We ran r2SCAN+D3(BJ)-ATM on the (100) surface of Hg2ZnSTe2 (I-4m2) (10.9 Å film) and found that its surface energy is 0.3 J/m².
We ran PBEsol on an antimony atom occupying a selenium lattice site (next to 4 Mg) in Mg3Zn4S5Se2 (R3m) (1 in 6) (remark: doubtful: the moment doesn't fit the electron count, so bands are partly filled on this k-mesh) and found that its net spin moment of the cell is 0.750 μB and its largest spin moment on one atom is 0.244 μB.
When Y2C3N6 (C2/m) is calculated with DD-RSH-CAM, the calculated widest gap near the Fermi level is 4.616 eV and the calculated gap between filled and empty levels is 4.616 eV.
We ran HISS on IrCu3 (P63/mmc) and found that its calculated band gap is 0.0 eV.
When a hydrogen atom occupying an oxygen lattice site (3-fold site) in sodalite-type Ca4Al6O13 (1 in 26) is calculated with r2SCAN+D3(BJ)-ATM (remark: doubtful), the net spin moment of the cell is 0.111 μB and the largest spin moment on one atom is 0.001 μB.
When Li substituting for Mg in MgZrO3 (R-3) (1 in 8) is calculated with HSE06 (remark: doubtful: the cell isn't fully relaxed), the calculated widest gap near the Fermi level is 5.791 eV, the calculated gap between filled and empty levels is 0.000 eV, the net spin moment of the cell is 1 μB and the largest spin moment on one atom is 0.242 μB.
We ran MACE-MPA-0 (machine-learned potential) on ScNiC2 (P4/nmm) and found that its energy of formation is -0.4 eV per atom.
We ran r2SCAN on a neutral titanium monovacancy in TiNbWN3 (P-6) (36-atom cell, from the pure elements) and found that its defect formation energy is 5.0 eV.
When an isolated sheet of Ge2Sb2Se5 (P-3m1) (1 layer) is calculated with LDA, the ionization potential is 5.3 eV.
When PtCu3 (C2/m) is calculated with HSE06, the density of states within about 0.4 eV of the Fermi level is 0.199 states/eV per atom.
When the (10-10) surface of Rh2Au3Zn4 (P-3m1) (11.1 Å film) is calculated with r2SCAN, the mean distance to the nearest neighbour is 2.556 Å, the distance between the film's outermost nuclei is 9.977 Å and the shortest distance between two atoms is 2.452 Å.
We ran r2SCAN on a neutral native zinc interstitial in Mg3ZnO4 (C2/m) (32-atom cell) and found that its largest shift of a host atom is 0.301 Å.